Pt$_3$Ge$_2$ (No. 63) by r2SCAN => incompressibility 188 GPa
ordered In$_{0.75}$Ga$_{0.25}$Sb (No. 215) by r²SCAN+rVV10 => incompressibility 48 GPa
ZrNb$_3$ (No. 71) by r2SCAN => incompressibility 144 GPa
RbAg$_3$In$_2$ (No. 63) by r2SCAN => incompressibility 40 GPa
Sr$_4$GaON$_3$ (No. 61) by r2SCAN => incompressibility 70 GPa
SrPtSi (No. 198) by r²SCAN+rVV10 => incompressibility 90 GPa
Sr$_4$Cu$_3$Mn$_2$O$_4$Se$_4$ (No. 72) by r2SCAN => incompressibility 84 GPa
CuZnW$_2$O$_8$ (No. 2) by r2SCAN => incompressibility 139 GPa
RhSbSe (P213) by r2SCAN => incompressibility 123 GPa
Na3Co2SbO6 (C2/m) by r²SCAN+U => incompressibility 113 GPa
Li$_4$NiSi$_2$O$_7$ (No. 9) by r²SCAN+U => incompressibility 90 GPa
LiSr$_2$ReN$_4$ (No. 11) by r²SCAN+rVV10 => incompressibility 87 GPa
beta-LiAl (Fd-3m) by r2SCAN => incompressibility 50 GPa
fresnoite-type K$_2$V$_3$O$_8$ by r²SCAN+U => incompressibility 42 GPa
ordered Cd$_{0.5}$Zn$_{0.5}$Te$_{0.5}$Se$_{0.5}$ (No. 160) by r2SCAN => incompressibility 50 GPa
NaMg3Hg2 (Pmma) by r2SCAN => incompressibility 42 GPa